{"formula": "LiYPCl", "sg": "R3m", "case": "ε_biax = +0.75% in the (0001) plane", "xc": "r2SCAN+rVV10", "remark": "doubtful", "hole effective mass (harmonic mean over directions) [m0]": 1.749}
{"formula": "ZnCdSSe", "sg": "Pm", "xc": "PBEsol", "hole effective mass (harmonic mean over directions) [m0]": 0.231}
{"formula": "CdZnMo2O8", "sg": "P2", "case": "ε_biax = +1.6% in the (100) plane", "xc": "PBEsol", "remark": "doubtful", "hole effective mass (harmonic mean over directions) [m0]": 1.855}
{"formula": "La2YAlO6", "sg": "C2/m", "xc": "r²SCAN", "hole effective mass (harmonic mean over directions) [m0]": 1.360}
{"formula": "ordered Ge0.3Si0.7", "sg": "Cm", "xc": "PBE", "hole effective mass (harmonic mean over directions) [m0]": 0.172}
{"formula": "SrC2-II", "sg": "C2/c", "case": "-2% uniaxial strain along [001]", "xc": "optB88-vdW", "remark": "doubtful", "hole effective mass (harmonic mean over directions) [m0]": 4.015}
{"formula": "Li4SrSe2I2", "sg": "P4/mmm", "xc": "RPBE", "hole effective mass (harmonic mean over directions) [m0]": 0.786}
{"formula": "TiGe3O8", "sg": "C2/m", "case": "at the lattice parameters of SnGe3O8", "xc": "PBE", "hole effective mass (harmonic mean over directions) [m0]": 1.581}